Within MACE-MPA-0 (machine-learned potential), orthorhombic Ge1 O6 Zr2 (C222, orthorhombic) is found to have a lowest zone-center optical phonon frequency (negative if imaginary) of -37.70 cm-1. tetragonal Ca1 O6 Sr1 Zr2 (I4̄2m, tetragonal) was studied in GGA-PBEsol, where its heat of formation equals -3.38 eV atom⁻¹.